DFT results

(001)-oriented Y$_{5}$AlTe$_{4}$ surface in I4/m
functional: r²SCAN
work function: 3.19 eV